Calculated properties

Q: What does harmonic transition-state theory on RPBE//rev-vdW-DF2 give for the reaction CH3CHC(C)O* → CH2CHC(C)O* + H* on Ru(10-15)?
A: The log10 of the forward rate coefficient in s⁻¹ at 200 °C is 7.1, the log10 of the forward rate coefficient in s⁻¹ at 300 °C is 8.1, the log10 of the forward rate coefficient in s⁻¹ at 400 °C is 8.8 and the log10 of the reverse reaction rate per site in s⁻¹ at unit coverages and 300 °C is 6.6.

Task: estimate the harmonic transition-state theory on RPBE//rev-vdW-DF2 result for NH₂NH* → NHNH* + H* on Mo(321).
Answer: log10 of the forward rate coefficient in s⁻¹ at 200 °C 5.3, log10 of the forward rate coefficient in s⁻¹ at 300 °C 6.7, log10 of the forward rate coefficient in s⁻¹ at 400 °C 7.7 and log10 of the reverse reaction rate per site in s⁻¹ at unit coverages and 300 °C -0.6